Simulation summary

Si on La's site next to interstitial O in hexagonal La2O3 (P-3m1) (charge +2, spin 1/2, about Cs symmetry, nucleus: La with 7 O at 2.31 to 2.73 Å, 3.3 Å from the atom with the most spin, mean of 2 alike) was studied in HSE06 hybrid DFT (remark: the isotropic part lacks core polarization), where its A_iso(¹³⁹La) equals 0.13 MHz and its b(¹³⁹La) (A∥ = a_iso + 2b) equals 3.39 MHz.